Simulation summary

heavily beryllium-doped 3C-SiC (F-43m, doping concentration 1.5×10²¹ cm⁻³, 3.12% C-site substitution), periodic array of neutral dopants, at the undoped r2SCAN lattice, site symmetry -42m, no spin-orbit coupling
functional: LAK on r2SCAN geometries
remark: not checked against measurements; another form is close in energy, and other methods may prefer it; one dopant per cell can't show mixed charge states
ratio of free-carrier concentration in the host bands to dopant concentration: 0.00